Simulation summary

GaSb (space group F-43m), coherent twin boundary on (111), a rotation twin, repeated every 36 Å by DFT-r2SCAN (remark: not checked against measurements) => computed reference band gap, defect-free bulk 0.420 eV